Calculated properties

the elementary step CH3CH2OH* → CH2CH2OH* + H* on Mo(110) precovered with 2.3 cyclopentadienyl groups per nm² (slab area 1.75 × 10⁻¹⁴ cm² per cell) was studied in rev-vdW-DF2 (remark: this method missed its lab check on clean surfaces' barriers; the clean surface's cell may differ in width), where its change in apparent activation energy relative to the clean surface, both measured from the gas phase equals 0.33 eV. H2* → 2 H* on hfac-precovered Rh(111) (1.9 hfac nm⁻²) (1.57 nm² cell, hfac: hexafluoroacetylacetonate) was studied in optB88-vdW//rev-vdW-DF2 (remark: the same calculation in rev-vdW-DF2 missed its lab check on clean surfaces' barriers; the clean surface's cell may differ in width), where its change in apparent activation energy relative to the clean surface, both measured from the gas phase equals 0.05 eV.